{"compound": "zincblende AsGa", "system": "-1% isotropic strain within the (110) plane", "experiment": "unstrained AsGa (cubic, F-43m): density 5.3 g/cm³ (single crystal)", "method": "GGA-PBEsol", "ρ_calc [g/cm^3]": 5.373, "nearest-neighbor distance averaged over all atoms [angstrom]": 2.434, "shortest Ga–neighbor distance in the first coordination shell [angstrom]": 2.434, "longest center-to-vertex distance in the Ga coordination polyhedron [angstrom]": 2.445, "strain perpendicular to the (110) plane [%]": 0.579}
{"compound": "Ge5SiN8", "space_group": "F-43m", "system": "-2% biaxial strain in the (001) plane", "method": "GGA-PBE", "ρ_calc [g/cm^3]": 6.155, "nearest-neighbor distance averaged over all atoms [angstrom]": 1.879, "shortest Ge–neighbor distance in the first coordination shell [angstrom]": 1.879, "longest center-to-vertex distance in the Ge coordination polyhedron [angstrom]": 2.056, "strain perpendicular to the (001) plane [%]": 1.636}
{"compound": "CoInCu", "space_group": "P3m1", "method": "GGA-PBE", "ρ_calc [g/cm^3]": 8.545, "nearest-neighbor distance averaged over all atoms [angstrom]": 2.585, "lattice parameter along the a axis [angstrom]": 2.908, "lattice parameter c [angstrom]": 12.59, "mean distance between the indium site and the 12 closest atoms [angstrom]": 2.843}
{"compound": "Sb2S3", "space_group": "R-3m", "experiment": "Sb2S3 (stibnite, Pnma): density 4.63 g/cm³ (calculated from X-ray cell)", "method": "PBE+D3(BJ)", "ρ_calc [g/cm^3]": 4.780, "nearest-neighbor distance averaged over all atoms [angstrom]": 2.705, "lattice parameter along the a axis [angstrom]": 3.879, "lattice parameter c [angstrom]": 27.18, "average distance from the S site to the atoms in its nearest-neighbour shell [angstrom]": 2.766}
{"compound": "CCdO3", "space_group": "Pnma", "experiment": "CCdO3 (otavite, calcite type, R-3c): density 4.96 g/cm³ (specific gravity)", "method": "GGA-PBEsol", "ρ_calc [g/cm^3]": 5.300, "nearest-neighbor distance averaged over all atoms [angstrom]": 1.495, "lattice parameter along the a axis [angstrom]": 5.747, "lattice parameter b [angstrom]": 5.101, "lattice parameter c [angstrom]": 7.371, "mean distance between the cadmium site and the 12 closest atoms [angstrom]": 2.599}
{"compound": "AgCuAl4", "space_group": "Cmmm", "method": "GGA-PBEsol", "ρ_calc [g/cm^3]": 4.444, "nearest-neighbor distance averaged over all atoms [angstrom]": 2.531, "lattice parameter along the a axis [angstrom]": 6.078, "lattice parameter b [angstrom]": 8.338, "lattice parameter c [angstrom]": 4.119, "mean distance between the silver site and the 10 closest atoms [angstrom]": 2.696}
{"compound": "AlBiO3", "space_group": "R-3c", "experiment": "AlBiO3 (perovskite, R3c): density 8.201 g/cm³ (from unit-cell volume)", "method": "GGA-PBEsol", "ρ_calc [g/cm^3]": 8.796, "nearest-neighbor distance averaged over all atoms [angstrom]": 2.003, "lattice parameter along the a axis [angstrom]": 5.361, "lattice parameter c [angstrom]": 12.93, "mean distance between the bismuth site and the 3 closest atoms [angstrom]": 2.373}
{"compound": "O6Si2Ti", "space_group": "C2", "method": "GGA-PBE", "ρ_calc [g/cm^3]": 2.400, "nearest-neighbor distance averaged over all atoms [angstrom]": 1.653, "lattice parameter along the a axis [angstrom]": 9.479, "lattice parameter b [angstrom]": 5.059, "lattice parameter c [angstrom]": 5.775, "lattice parameter β (conventional cell) [°]": 91.16}